Computed values

- diamond-cubic Ge [Fd-3m], C on Ge's site next to N on Ge's site, at the measured lattice, charge -1, C3v symmetry: hybrid DFT (HSE06) (remark: the cell may be too small) ⟨d(C–Ge)⟩ (defect C, 3 neighbors, 64-site cell, 1 k-point) 1.933 angstrom, ⟨d(N–Ge)⟩ (defect N, 3 neighbors, 64-site cell, 1 k-point) 1.931 angstrom